Computed values

compound	symmetry	method	remark	magnetic moment [μB per atom]
Ag8Al7O12(AsO4)	P1, #1	r2SCANh	-	0.00
PrRu2B	Pnma, #62	r²SCAN	4f moments left out	0.00
Ba7NiW8O32	P1	B3LYP	the magnetic order is undecided	0.04
Pb7Ti12SnO32	Cm, #8	HSE06+D3	-	0.00
Li2PdO3	C2/m, #12	r²SCAN	-	0.00
CaIn2P2	P6_3/mmc, #194	HSE06	-	0.00
FeB-type YPt	Pnma	r²SCAN	-	0.00
m-lithium manganese(III) oxide	-	r²SCAN	-	0.00
α-thorium disilicide	-	PBEsol	-	0.00
SnVO4	P-1, #2	r2SCAN+U	the magnetic order is undecided	0.17
Au8CrO4(AsO4)7	C2, #5	r²SCAN	the magnetic order is undecided	0.02
BiPtSe	P2_13, #198	r²SCAN	-	0.00
TlBa2SbO6	Fm-3m, #225	r²SCAN	-	0.00
Pb16Zn4Ti4Nb7AsO48	Cm, #8	r²SCAN	-	0.00
YRh5	P6/mmm	r²SCAN	-	0.00
Ag2HgSiTe2Se2	C2, #5	HSE06+D3	-	0.00
U3Co4Ge7	I4/mmm, #139	r²SCAN	-	0.11
Li8As2Se	R-3m	r2SCAN+rVV10	-	0.00
CdAl4As4Se	R3m, #160	HSE06	-	0.00
La4Ni2Ru	I-42d, #122	r²SCAN	-	0.00
Mg2Zn11	Pm-3, #200	r²SCAN	-	0.00
Li4LaP2	R-3m, #166	r²SCAN	-	0.00
Sc4TiN5	Immm, #71	PBEsol	-	0.00
TiMnGe	P-62m, #189	r²SCAN	-	0.86